LaPt2Si2 (space group #129) was studied in DFT-r2SCAN, where its atomic volume equals 18.3 Å3/atom.

Y6VO12 (space group #148) was studied in DFT-r2SCAN, where its atomic volume equals 13.1 Å3/atom.

Within DFT-r2SCAN, Ba4Bi2O9 (space group P-1) is found to have an atomic volume of 17.5 Å3/atom.

Within r2SCAN+rVV10, InAsTe3 (space group #8) is found to have an atomic volume of 29.8 Å3/atom.